First-principles data

| Compound | Space group | System | Functional | Result |
|---|---|---|---|---|
| Hf2V2CN3 | P4/mmm | - | DFT (PBEsol) | ρ 10.39 g/cc; nearest-neighbor distance averaged over all atoms 2.164 Å; a-axis lattice constant 4.329 Å; c-axis length 4.374 Å; average distance from the V site to its 6 nearest neighbors 2.172 Å |
| HfSnO4 | Pmn2_1 | - | r2SCAN meta-GGA | ρ 9.814 g/cc; nearest-neighbor distance averaged over all atoms 2.098 Å; a-axis lattice constant 3.355 Å; lattice parameter b 5.531 Å; c-axis length 6.586 Å; average distance from the Sn site to its 9 nearest neighbors 2.349 Å |
| HfZrAu8 | P4/m | - | r2SCAN meta-GGA | ρ 17.10 g/cc; nearest-neighbor distance averaged over all atoms 2.878 Å; a-axis lattice constant 6.611 Å; c-axis length 4.100 Å; average distance from the Hf site to its 12 nearest neighbors 2.915 Å |
| V2WGe2Si4 | C222 | - | r2SCAN meta-GGA | ρ 7.461 g/cc; nearest-neighbor distance averaged over all atoms 2.482 Å; a-axis lattice constant 4.670 Å; lattice parameter b 8.058 Å; c-axis length 6.426 Å; average distance from the V site to its 14 nearest neighbors 2.774 Å |
| PbCd4SeTe4 | I4/mmm | - | r2SCAN meta-GGA | ρ 7.299 g/cc; nearest-neighbor distance averaged over all atoms 2.989 Å; a-axis lattice constant 4.306 Å; c-axis length 30.59 Å; average distance from the Cd site to its 6 nearest neighbors 3.044 Å |
| Ag2LaZn3 | P6/mmm | - | r2SCAN meta-GGA | ρ 7.942 g/cc; nearest-neighbor distance averaged over all atoms 2.799 Å; a-axis lattice constant 5.449 Å; c-axis length 4.479 Å; average distance from the Ag site to its 6 nearest neighbors 2.737 Å |
| ordered GaAs0.8Sb0.2 | I-4 | - | r2SCAN meta-GGA | ρ 5.357 g/cc; nearest-neighbor distance averaged over all atoms 2.474 Å; a-axis lattice constant 9.104 Å; c-axis length 5.761 Å; average distance from the Ga site to its 4 nearest neighbors 2.495 Å |
| full-Heusler Co2FeAl | - | -3% isotropic strain within the (001) plane | r2SCAN meta-GGA | ρ 7.557 g/cc; nearest-neighbor distance averaged over all atoms 2.431 Å; shortest bond length from Al to its first coordination sphere 2.431 Å; longest Al–X distance (X = first-shell neighbor) 2.431 Å; (001) out-of-plane strain 3.455 % |
| HgPb3Se3Te | R3m | external pressure of 8 GPa | r2SCAN meta-GGA | ρ 10.02 g/cc; nearest-neighbor distance averaged over all atoms 2.814 Å; shortest bond length from Pb to its first coordination sphere 2.997 Å; longest Pb–X distance (X = first-shell neighbor) 3.210 Å; volumetric strain -24.06 % |
| PdGe2 | Pnnm | - | r2SCAN meta-GGA | ρ 7.923 g/cc; nearest-neighbor distance averaged over all atoms 2.520 Å; a-axis lattice constant 5.923 Å; lattice parameter b 6.148 Å; c-axis length 2.897 Å; average distance from the Pd site to its 6 nearest neighbors 2.541 Å |
| InAl2GaAsP3 | Pm | - | r2SCAN meta-GGA | ρ 3.785 g/cc; nearest-neighbor distance averaged over all atoms 2.399 Å; a-axis lattice constant 6.884 Å; lattice parameter b 3.980 Å; c-axis length 6.908 Å; β (conventional cell) 109.6 deg |
| ZnLaAg2 | R-3m | - | DFT (PBEsol) | ρ 7.995 g/cc; nearest-neighbor distance averaged over all atoms 2.802 Å; a-axis lattice constant 4.570 Å; c-axis length 14.47 Å; average distance from the Zn site to its 6 nearest neighbors 2.716 Å |